Crystal & System & Functional & Remark & Result \\
\hline
amorphous In-Ga-Zn oxide (In:Ga:Zn = 4:1:1) & O atom (bonded to 3 In and 1 Zn at 1.99 to 2.23 Å), defect-free, quenched sample 6 & r2SCAN & such values missed their lab check; a learned potential made the glass & ¹⁷O NMR quadrupolar coupling parameter C_Q -2.24 MHz; asymmetry parameter of the nuclear quadrupole interaction 0.23 \\
amorphous In-Ga oxide (In:Ga = 1:2) & O atom (bonded to 1 In and 2 Ga; 2.92 Å from the defect) at an O vacancy holding two H (charge 0; as two H on metals; the missing O was bonded to 1 In and 2 Ga; nearest metals Ga at 2.0 Å, Ga at 2.2 Å, In at 2.3 Å, Ga at 2.8 Å and Ga at 3.5 Å) & LAK on r2SCAN geometries & such values missed their lab check; a learned potential made the glass & ¹⁷O NMR quadrupolar coupling parameter C_Q 5.13 MHz \\
amorphous In-Zn mixed oxide with a molar In-to-Zn ratio of 1:1 & O atom (bonded to 2 In and 2 Zn; 3.65 Å from the defect) at interstitial H (charge +1; as a hydroxyl; nearest metals Zn at 2.5 Å, Zn at 2.5 Å, In at 2.6 Å, Zn at 2.9 Å and Zn at 2.9 Å) & LAK on r2SCAN geometries & such values missed their lab check; a learned potential made the glass; the sign means little, as η is near 1 & ¹⁷O NMR quadrupolar coupling parameter C_Q -2.25 MHz \\
amorphous In-Zn mixed oxide with a molar In-to-Zn ratio of 1:3 & O atom (bonded to 1 In and 3 Zn; 3.20 Å from the defect) at interstitial H (charge -1; as H on metal; nearest metals Zn at 1.6 Å, Zn at 2.4 Å, Zn at 2.4 Å, Zn at 2.7 Å and Zn at 3.2 Å) & HSE06 on r2SCAN geometries & such values missed their lab check; a learned potential made the glass; usually not the lowest form at this charge; includes a lasting rearrangement of the glass & ¹⁷O NMR quadrupolar coupling parameter C_Q -1.52 MHz \\
amorphous In-Ga oxide (In:Ga = 3:1) & O atom (bonded to 4 In; 3.17 Å from the defect) at an O vacancy with one H 2.6 Å away (charge -1; as H on metal; the missing O was bonded to 3 In; the metals nearest to the vacant site are In at 1.6 Å, In at 2.2 Å, In at 2.5 Å, In at 2.8 Å and Ga at 3.0 Å) & r2SCAN & such values missed their lab check; a learned potential made the glass; it may ionize in a larger cell; metals trap two of the electrons, and in HSE06 such forms are almost never as stable as charge +1 & ¹⁷O NMR quadrupolar coupling parameter C_Q 3.58 MHz; asymmetry parameter of the nuclear quadrupole interaction 0.48 \\
amorphous In-Ga-Zn oxide (In:Ga:Zn = 2:3:1) & O atom (bonded to 2 Ga and 2 Zn; 3.91 Å from the defect) at an O vacancy holding one H (charge -1; as H on metal; the missing O was bonded to 2 In and 2 Ga; nearest metals Ga at 1.8 Å, In at 2.4 Å, Ga at 2.5 Å, In at 3.1 Å and In at 3.3 Å) & r2SCAN & such values missed their lab check; a learned potential made the glass; it may ionize in a larger cell; metals trap two of the electrons, and in HSE06 such forms are almost never as stable as charge +1 & ¹⁷O NMR quadrupolar coupling parameter C_Q 3.88 MHz; asymmetry parameter of the nuclear quadrupole interaction 0.67 \\
amorphous Ga-Zn oxide (Ga:Zn = 2:1) & O atom (bonded to 2 Ga and 1 Zn; 3.52 Å from the defect) at an O vacancy (charge +2; the missing O was bonded to 3 Ga; nearest metals Ga at 2.7 Å, Ga at 2.7 Å, Ga at 3.3 Å, Zn at 3.3 Å and Ga at 3.3 Å) & r2SCAN & such values missed their lab check; a learned potential made the glass & ¹⁷O NMR quadrupolar coupling parameter C_Q 5.03 MHz; asymmetry parameter of the nuclear quadrupole interaction 0.82 \\
amorphous In-Ga mixed oxide with a molar In-to-Ga ratio of 2:1 & O atom (bonded to 3 In and 1 Ga at 1.85 to 2.54 Å), quenched, defect-free, sample ID 7 & r2SCAN & such values missed their lab check; a learned potential made the glass & ¹⁷O NMR quadrupolar coupling parameter C_Q 3.56 MHz; asymmetry parameter of the nuclear quadrupole interaction 0.28 \\
amorphous In-Zn mixed oxide with a molar In-to-Zn ratio of 2:1 & O atom (bonded to 4 In; 2.88 Å from the defect) at interstitial H (charge +1; as a hydroxyl; nearest metals Zn at 2.4 Å, In at 2.6 Å, In at 2.7 Å, In at 2.7 Å and Zn at 3.0 Å) & HSE06 on r2SCAN geometries & such values missed their lab check; a learned potential made the glass; includes a lasting rearrangement of the glass & ¹⁷O NMR quadrupolar coupling parameter C_Q 2.59 MHz \\
amorphous InGaZnO_x (In/Ga/Zn molar ratio 1/1/2) & O atom (bonded to 2 In and 2 Zn; 2.78 Å from the defect) at an O vacancy holding one H (charge -1; as H on metal; the missing O was bonded to 1 In and 3 Zn; nearest metals Zn at 1.7 Å, In at 1.8 Å, Zn at 2.2 Å, Zn at 2.5 Å and Zn at 3.5 Å) & LAK on r2SCAN geometries & such values missed their lab check; a learned potential made the glass; it may ionize in a larger cell; metals trap two of the electrons, and in HSE06 such forms are almost never as stable as charge +1 & ¹⁷O NMR quadrupolar coupling parameter C_Q -2.75 MHz \\
amorphous InGaZnO_x (In/Ga/Zn molar ratio 2/1/1) & O atom (bonded to 2 In and 1 Zn; 3.66 Å from the defect) at interstitial H (charge -1; as a hydroxyl; nearest metals Zn at 2.6 Å, Ga at 2.7 Å, In at 2.7 Å, In at 2.7 Å and Zn at 3.1 Å) & LAK on r2SCAN geometries & such values missed their lab check; a learned potential made the glass; it may ionize in a larger cell; metals trap two of the electrons, and in HSE06 such forms are almost never as stable as charge +1 & ¹⁷O NMR quadrupolar coupling parameter C_Q 5.60 MHz \\
a-InGaZnO4 (cooling rate 270 K/ps) & O atom (bonded to 1 In, 1 Ga and 1 Zn; to 2 Ga and 1 Zn without the defect; 3.00 Å from the defect) at an O vacancy with one H 2.7 Å away (charge -1; as H on metal; the missing O was bonded to 1 In, 1 Ga and 1 Zn; the metals nearest to the vacant site are In at 1.3 Å, Ga at 1.6 Å, Zn at 2.7 Å, In at 3.1 Å and Ga at 3.4 Å) & r2SCAN & such values missed their lab check; a learned potential made the glass; metals trap two of the electrons, and in HSE06 such forms are almost never as stable as charge +1 & ¹⁷O NMR quadrupolar coupling parameter C_Q 3.72 MHz; asymmetry parameter of the nuclear quadrupole interaction 0.44 \\
amorphous Ga-Zn mixed oxide with a molar Ga-to-Zn ratio of 1:1 & O atom (bonded to 3 Ga and 1 Zn; to 2 Ga and 1 Zn without the defect; 2.54 Å from the defect) at an O vacancy with one H 2.8 Å away (charge -1; as H on metal; the missing O was bonded to 2 Ga and 1 Zn; the metals nearest to the vacant site are Ga at 1.5 Å, Zn at 1.9 Å, Ga at 2.1 Å, Zn at 3.3 Å and Ga at 3.4 Å) & HSE06 on r2SCAN geometries & such values missed their lab check; a learned potential made the glass; metals trap two of the electrons; the sign means little, as η is near 1 & ¹⁷O NMR quadrupolar coupling parameter C_Q 3.77 MHz \\
amorphous InGaZnO_x (In/Ga/Zn molar ratio 5/1/3) & O atom (bonded to 3 In and 1 Ga at 1.88 to 2.42 Å), quenched, defect-free, sample ID 5 & r2SCAN & such values missed their lab check; a learned potential made the glass & ¹⁷O NMR quadrupolar coupling parameter C_Q 2.85 MHz; asymmetry parameter of the nuclear quadrupole interaction 0.79 \\
amorphous InGaZnO_x (In/Ga/Zn molar ratio 3/1/1) & O atom (bonded to 1 In, 1 Ga and 1 Zn; 3.22 Å from the defect) at an O vacancy holding one H (charge -1; as H on metal; the missing O was bonded to 4 In; nearest metals In at 2.1 Å, In at 2.1 Å, In at 2.5 Å, In at 2.6 Å and In at 2.8 Å) & LAK on r2SCAN geometries & such values missed their lab check; a learned potential made the glass; it may ionize in a larger cell; metals trap two of the electrons, and in HSE06 such forms are almost never as stable as charge +1 & ¹⁷O NMR quadrupolar coupling parameter C_Q 4.34 MHz \\
amorphous InGaZnO_x (In/Ga/Zn molar ratio 1/2/1) & O atom (bonded to 2 In and 1 Ga; 2.54 Å from the defect) at an O vacancy (charge +2; the missing O was bonded to 1 In and 2 Ga; nearest metals In at 2.4 Å, Ga at 2.4 Å, Zn at 2.7 Å, Zn at 2.8 Å and Zn at 3.0 Å) & LAK on r2SCAN geometries & such values missed their lab check; a learned potential made the glass & ¹⁷O NMR quadrupolar coupling parameter C_Q 5.73 MHz \\
amorphous Ga-Zn oxide (Ga:Zn = 5:1) & O atom (bonded to 2 Ga and 1 Zn at 1.82 to 2.02 Å), defect-free, quenched sample 5 & r2SCAN & such values missed their lab check; a learned potential made the glass & ¹⁷O NMR quadrupolar coupling parameter C_Q 3.60 MHz; asymmetry parameter of the nuclear quadrupole interaction 0.59 \\
amorphous In-Ga mixed oxide with a molar In-to-Ga ratio of 1:5 & O atom (bonded to 1 In and 2 Ga; 3.20 Å from the defect) (the lower in coupling of 2 such) at an O vacancy (charge 0; the missing O was bonded to 3 Ga; nearest metals Ga at 1.4 Å, Ga at 1.6 Å, Ga at 2.8 Å, Ga at 3.2 Å and Ga at 3.4 Å) & r2SCAN & such values missed their lab check; a learned potential made the glass & ¹⁷O NMR quadrupolar coupling parameter C_Q 4.33 MHz; asymmetry parameter of the nuclear quadrupole interaction 0.38 \\
amorphous InGaZnO_x (In/Ga/Zn molar ratio 2/1/3) & O atom (bonded to 4 Zn; 3.48 Å from the defect) at interstitial H (charge +1; as a hydroxyl; nearest metals Zn at 2.4 Å, Zn at 2.5 Å, Zn at 2.6 Å, Ga at 2.9 Å and Zn at 3.2 Å) & HSE06 on r2SCAN geometries & such values missed their lab check; a learned potential made the glass; includes a lasting rearrangement of the glass & ¹⁷O NMR quadrupolar coupling parameter C_Q 2.69 MHz \\
amorphous In-Zn mixed oxide with a molar In-to-Zn ratio of 1:5 & O atom (bonded to 4 Zn; 3.47 Å from the defect) at interstitial H (charge -1; as H on metal; nearest metals Zn at 1.7 Å, Zn at 1.7 Å, Zn at 1.9 Å, Zn at 3.1 Å and Zn at 3.2 Å) & LAK on r2SCAN geometries & such values missed their lab check; a learned potential made the glass; usually not the lowest form at this charge & ¹⁷O NMR quadrupolar coupling parameter C_Q 2.05 MHz \\
amorphous In-Zn mixed oxide with a molar In-to-Zn ratio of 5:1 & O atom (bonded to 3 In; 3.46 Å from the defect) at an O vacancy (charge +2; the missing O was bonded to 3 In; nearest metals In at 2.3 Å, In at 2.5 Å, In at 3.0 Å, In at 3.6 Å and In at 3.7 Å) & HSE06 on r2SCAN geometries & such values missed their lab check; a learned potential made the glass; includes a lasting rearrangement of the glass & ¹⁷O NMR quadrupolar coupling parameter C_Q -4.22 MHz \\
amorphous InGaZnO_x (In/Ga/Zn molar ratio 1/4/1) & O atom (bonded to 3 Ga at 1.85 to 2.06 Å), quenched, defect-free, sample ID 7 & HSE06 on r2SCAN geometries & such values missed their lab check; a learned potential made the glass & ¹⁷O NMR quadrupolar coupling parameter C_Q 5.33 MHz \\
amorphous Ga2O3 & O atom (bonded to 4 Ga; to 3 Ga without the defect; 2.88 Å from the defect) at an O vacancy holding two H (charge +2; as one H on metal and a hydroxyl; the missing O was bonded to 3 Ga; nearest metals Ga at 1.8 Å, Ga at 1.8 Å, Ga at 2.3 Å, Ga at 2.9 Å and Ga at 3.3 Å) & HSE06 on r2SCAN geometries & such values missed their lab check; a learned potential made the glass & ¹⁷O NMR quadrupolar coupling parameter C_Q -3.40 MHz \\
amorphous InGaZnO_x (In/Ga/Zn molar ratio 1/3/2) & O atom (bonded to 2 Ga and 1 Zn; 3.64 Å from the defect) at an O vacancy with one H 2.2 Å away (charge -1; as H on metal; the missing O was bonded to 3 Ga; the metals nearest to the vacant site are Ga at 1.6 Å, Ga at 1.6 Å, Ga at 2.5 Å, Ga at 3.2 Å and Ga at 3.3 Å) & r2SCAN & such values missed their lab check; a learned potential made the glass; metals trap two of the electrons, and in HSE06 such forms are almost never as stable as charge +1 & ¹⁷O NMR quadrupolar coupling parameter C_Q 5.41 MHz; asymmetry parameter of the nuclear quadrupole interaction 0.39 \\